DFT results

compound; system; method; remark; result
amorphous InGaZnO4 of low density (5.24 g/cm³); "O atom (of a hydroxyl; neighbours Zn at 2.12 Å (which has 4 O), In at 2.25 Å (5 O), In at 2.40 Å (6 O); H at 0.970 Å; 0.97 Å from the defect) at interstitial H (charge +1; as a hydroxyl; nearest metals In at 2.8 Å, Zn at 2.9 Å, In at 3.0 Å, Zn at 3.0 Å and In at 3.1 Å)"; DFT-r2SCAN; "such values missed their lab check; a learned potential made the glass; includes a lasting rearrangement of the glass"; "nuclear quadrupole coupling constant C_Q of ¹⁷O -6.12 MHz; electric-field-gradient (EFG) asymmetry η 0.07"
amorphous InGaZnO_x (In/Ga/Zn molar ratio 3/1/2); "O atom (bonded to 2 In and 1 Ga; 3.10 Å from the defect) at an O vacancy (charge 0; the missing O was bonded to 2 In and 1 Ga; nearest metals Ga at 1.5 Å, In at 1.8 Å, In at 2.5 Å, Ga at 3.4 Å and Zn at 3.5 Å)"; HSE06 on r²SCAN geometries; "such values missed their lab check; a learned potential made the glass"; nuclear quadrupole coupling constant C_Q of ¹⁷O 5.27 MHz
amorphous oxide of In and Zn in the atomic ratio 1:5; "O atom (bonded to 4 Zn; 2.90 Å from the defect) at an O vacancy (charge 0; the missing O was bonded to 1 In and 3 Zn; nearest metals Zn at 1.6 Å, Zn at 1.7 Å, In at 2.2 Å, Zn at 2.6 Å and Zn at 3.1 Å)"; LAK on r²SCAN geometries; "such values missed their lab check; a learned potential made the glass"; nuclear quadrupole coupling constant C_Q of ¹⁷O -2.05 MHz